First-principles data

We ran DD-PBE0 on HSE06 geometries on the complex formed by a N dopant on an O site and a Mg vacancy (NO–VMg) in B1 MgO (charge +1, spin 1, about Cs symmetry) and found that its integrated spin density summed over all Mg sites is 0.06 electrons, its integrated spin density summed over all N sites is 1.43 electrons and its integrated spin density summed over all O sites is 0.51 electrons.